platinum monosilicide(101) (space group No. 140), 8.0-Å-thick slab by r2SCAN → E$_{surf}$ 1.5 J m-2
GaCu$_2$Zr(10$\bar{1}$0) (space group No. 194), 3.6-Å-thick slab by SG4 (remark: doubtful: it includes the strain energy of another functional's geometry) → E$_{surf}$ 2.3 J m-2